DFT results

Formula  System  Theory  Remark  ¹⁷O quadrupole coupling C_Q (eQV_zz/h) [MHz]  Quadrupolar asymmetry parameter ηQ
amorphous InGaZnO4  O atom (bonded to 1 In and 2 Ga; 2.67 Å from the defect) at interstitial H (charge -1; as H on metal; nearest metals In at 1.9 Å, Ga at 2.0 Å, Zn at 2.6 Å, Ga at 3.1 Å and Zn at 3.4 Å)  r2SCAN  such values missed their lab check; a learned potential made the glass; usually not the lowest form at this charge  4.49  0.77